Simulation summary

Within r2SCAN meta-GGA, Hf$_2$MoSi$_2$ (space group P4/mbm) is found to have a Wulff shape elongation of 1, a flatness of the Wulff polyhedron of 1.01, a mean specific surface energy of the Wulff polyhedron of 2.34 J/m2, an energy of formation of a 5 nm nanocrystal of -0.508 eV/atom and a Wulff shape sphericity Ψ of 0.96. Within DFT (PBEsol), Y$_3$Zr$_2$Sb$_3$ (space group P6$_3$/mcm) is found to have a formation energy from the elements of -1.0 eV/atom. Within DFT (PBEsol), a dilute N solute in ZrNb5C5 (space group C2/m) is found to have a solution energy of N on the C site of -2.93 eV, a ΔH$_{sol}$(N on C site) at saturation of 0.36 eV and a N_C defect relaxation volume ΔV$_{rel}$ of -1.2 Å3. murdochite-type Ni6MnO8 (space group Fm-3m) was studied in derived from the filling of voids (a learned potential's choice of filling), where its theoretical specific capacity for lithium insertion equals 49 mAh/g.